Computed values

We ran LDA+U on a 2D sheet of TaMoO4 (under an in-plane biaxial strain of +0.75%) and found that its density of states within about 0.2 eV of the Fermi energy is 0.283 states/eV per atom.

We ran GGA-PBE on Rb2Sn2O5 [#123] (+2.4% uniaxial deformation along [100]) and found that its mean atomic volume is 17 Å^3/atom.